Al2Au (Fm-3m, cubic), F bound to the Al vacancy, F adjacent to 1 Al, including the cost of creating the vacancy, HF as F source with H2 as by-product, elemental reservoir for the removed Al by DFT (r2SCAN) (remark: not checked against measurements; it has a very soft mode at the vacancy, so its vibrations are rough) → E_sol (with ZPE) 1.87 eV
Pt(CH2CHCH2)(CH2CHCH)* decomposition to Pt(CH2CHCH2)* + CH2CHCH* on an Si-terminated PtSi(011) slab with axes labelled so that b < a < c by harmonic transition-state theory on rev-vdW-DF2 (remark: this method missed its lab check on barriers; the barrier may be far too high, as the path may not begin at the reactant's lowest pose; DFT didn't follow the whole path) → base-10 logarithm of the forward reaction rate constant in s⁻¹ at 200 °C 4.1, base-10 logarithm of the forward reaction rate constant in s⁻¹ at 300 °C 5.7, base-10 logarithm of the forward reaction rate constant in s⁻¹ at 400 °C 6.8, log10 of the reverse reaction rate per site in s⁻¹ at unit coverages and 300 °C 2.6
4H-SiC, complex of a C-on-Si antisite and S at the C position, 4H polytype, charge 0, Cs symmetry, atom: the defect's C, with 3 C as neighbours by DFT (r2SCAN) → Einstein wavenumber ν̃_E in the stiffest direction with the remaining atoms held fixed 727 cm-1, single-atom vibrational frequency along the axis of intermediate stiffness with all other atoms frozen 713 cm-1, Einstein wavenumber along the softest principal axis (all other atoms fixed) 517 cm-1
reaction Al(N(CH3)2)(EtCp)* → Al(N(CH3)2)* + (EtCp)* on Al-terminated RuAl(100) by r²SCAN+rVV10//rev-vdW-DF2 (remark: this method puts whole depositions too far uphill) → reaction energy with each species adsorbed separately 0.46 eV
the gas-phase dissociative electron attachment e⁻ + ZnEt(OEt) → Zn(OEt)⁻ + C2H5 by CCSD(T)//ωB97X-D3(BJ) (remark: not checked against measurements) → thermodynamic threshold energy at 0 K 1.36 eV
gas-phase dissociation TMDSO → CH3SiHOSiH(CH3)2 + CH3, parent molecule: 1,1,3,3-tetramethyldisiloxane by B2GP-PLYP-D3(BJ)//ωB97X-D3(BJ) (remark: not checked against measurements) → 0 K bond dissociation energy 3.87 eV
Si(100)-p(2×2) (clean, buckled dimers), O atom (bonded to C and Ti; one of 2 alike) of intact adsorbed Ti(OMe)4, surface coverage 0.85 nm⁻² by PBEsol ΔSCF on r²SCAN+rVV10 geometries (remark: its lab check passed, but had no case like this; less sure, as electrons probably drifted into a level that the hole pulls down) → oxygen 1s ionisation energy referred to the adsorbate-free surface's vacuum level after calibration against a single measured line 536.83 eV
amorphous In-Ga-Zn-O (In:Ga:Zn = 4:1:1), O atom (bonded to 2 In and 1 Ga; 2.50 Å from the defect) at an O vacancy holding one H (charge -1; as H on metal; the missing O was bonded to 3 In and 1 Ga; nearest metals In at 1.6 Å, In at 1.7 Å, In at 2.5 Å, In at 3.3 Å and In at 3.4 Å) by DFT (r2SCAN) (remark: such values missed their lab check; a learned potential made the glass; it may ionize in a larger cell; metals trap two of the electrons, and in HSE06 such forms are almost never as stable as charge +1) → ¹⁷O quadrupole coupling C_Q (eQV_zz/h) 6.00 MHz, η (EFG) 0.48
dissociative attachment process e + WSF3 → S + WF3⁻ in the gas phase by B2GP-PLYP-D3(BJ)//ωB97X-D3(BJ) (remark: not checked against measurements) → thermodynamic threshold energy at 0 K 3.87 eV
amorphous In-Ga-Zn oxide (In:Ga:Zn = 4:2:3), Zn atom (bonded to 4 O; 2.67 Å from the defect) at an O vacancy (charge 0; the missing O was bonded to 2 In and 1 Ga; nearest metals Ga at 1.4 Å, In at 1.8 Å, In at 2.3 Å, Zn at 2.7 Å and Zn at 3.4 Å) by LAK on r²SCAN geometries (remark: such values missed their lab check; a learned potential made the glass) → ⁶⁷Zn NMR quadrupolar coupling parameter C_Q 18.3 MHz
the reaction Si(CH3)2(OH)* → Si(CH3)2* + OH* on Ru(0001) by harmonic transition-state theory on RPBE//rev-vdW-DF2 → base-10 logarithm of the forward reaction rate constant in s⁻¹ at 200 °C 4.0, base-10 logarithm of the forward reaction rate constant in s⁻¹ at 300 °C 5.6, base-10 logarithm of the forward reaction rate constant in s⁻¹ at 400 °C 6.7, log10 of the reverse reaction rate per site in s⁻¹ at unit coverages and 300 °C 8.6
gaseous GaMe2Ph, name: dimethyl(phenyl)gallium by B2GP-PLYP-D3(BJ)//ωB97X-D3(BJ) (remark: not checked against measurements) → VIE 9.06 eV, AIE 8.49 eV, adiabatic electron affinity (EA_a) 0.06 eV, negative-ion vertical detachment energy 0.80 eV
Si2H6 on an unpassivated rutile SnO2(110) surface, 0.78 intact molecules per nm² by r²SCAN+rVV10 (remark: not checked against measurements; depends on the slab's thickness; at best metastable, as a reacted form is lower in r2SCAN+rVV10) → adsorbate binding energy E_b (more negative = stronger binding) -0.97 eV
short-circuited NiSi2(111)/ZnO(0001)/NiSi2(111) capacitor with a wurtzite film and Si-terminated electrodes, 8 cation layers thick, fluorite-structure NiSi2 strained to match the film, single domain with abrupt interfaces by RPBE on r²SCAN+rVV10 geometries (remark: not checked against measurements; carriers spilled into the film in r2SCAN+rVV10, so barriers and fields reflect a pinned band edge, not the interface) → normal component of the electric field within the film (negative if directed against the polarisation) 3.2 MV/cm
Σ5 (430)/(100)[001] asymmetric tilt grain boundary in CsCl-type RhAl by DFT (PBEsol) (remark: not checked against measurements) → grain boundary energy per unit area 1.656 J m⁻²
isolated system of one neutral copper atom and one neutral xenon atom, lowest electronic state found, head-on collision, vs. center-of-mass energy by scalar-relativistic ωB97M-V (remark: not checked against measurements) → apsis of the collision at 1 eV 2.154 Å, apsis of the collision at 3 eV 1.919 Å, apsis of the collision at 10 eV 1.647 Å, apsis of the collision at 30 eV 1.388 Å, apsis of the collision at 100 eV 1.109 Å, apsis of the collision at 300 eV 0.879 Å
RuO⁺ + OH + 2e⁻ channel in electron ionization of gas-phase RuO(OH) by ωB97M-V//ωB97X-D3(BJ) (remark: not checked against measurements; a ground state's spin is unsure) → thermodynamic threshold energy at 0 K 12.20 eV
amorphous SiOCN network in which 11% of the atoms are hydrogen (simulation cell Si40O40N18C10H14), one NH3 molecule, at one cell's limiting aperture, a ring window of 7 Si, 2 N and 5 O atoms, centered 1.31 Å from the closest atom of the undeformed glass, nearest contact H–O 1.53 Å by r²SCAN on r²SCAN+rVV10 geometries (remark: not checked against measurements; the glass is a bond-switching model) → permeation barrier (highest point on the lowest-barrier path through the glass, relative to the free gas) 1.27 eV, bottleneck energy of the easiest diffusion path through the glass, relative to the most stable site 1.84 eV
W5Si3 (I4/mcm, tetragonal), atomic site-swapping disorder, degree of long-range order η = 0.76, 1 for perfect order, 0 for a random alloy by LDA on PBEsol geometries → N(E_F) 0.54 states/(eV atom), total energy per atom referenced to the perfect lattice 0.140 eV atom⁻¹
gas-phase reaction Nb(NtBu)(NEt2)3 + HF → Nb(NtBu)F(NEt2)2 + HNEt2 by transition-state theory on r²SCAN-D4//PBE0-D3(BJ) (remark: not checked against measurements; the reactants first form a complex; the barrier from the reactants' complex may be much higher; at the collision or kT/h limit) → log10 of the effective first-order rate constant in s⁻¹ for 100 Pa of coreactant at 200 °C 6.9
HI adsorbed on Si-terminated MnP-type RhSi(011) (axes b < a < c) by r²SCAN+rVV10//rev-vdW-DF2 (remark: the same calculation in rev-vdW-DF2 missed its lab check; some starts fell apart, so it may be short-lived) → adsorption energy ΔE_ads (exothermic negative) -0.51 eV
the gas-phase reaction Te(NEt2)2 → Te(NHEt)(NEt2) + C2H4 by CCSD(T)//PBE0-D3(BJ) (remark: not checked against measurements) → 298 K reaction enthalpy 74.8 kJ mol⁻¹
gas-phase dissociation SiH(NMe2) → Si(NMe2) + H by B2GP-PLYP-D3(BJ)//ωB97X-D3(BJ) (remark: not checked against measurements) → 0 K bond dissociation energy 3.12 eV
monoclinic HfO2 (P21/c), B on Hf's site, net spin 1 μB at charge 0 and 0 μB at charge -1 by DD-r²SCAN (remark: it has rearranged away from the named sites; such values missed their lab check) → effective phonon energy ħΩ in charge state 0, along the 0/-1 configuration coordinate 29 meV, Franck–Condon energy E_FC in final charge state -1, from the ground-state geometry of initial charge state 0 1.52 eV, S_HR in charge state -1, from the geometry of charge state 0 41, effective phonon energy ħΩ in charge state -1, along the 0/-1 configuration coordinate 33 meV, emission linewidth at 0 K for electron capture by the 0 charge state 0.60 eV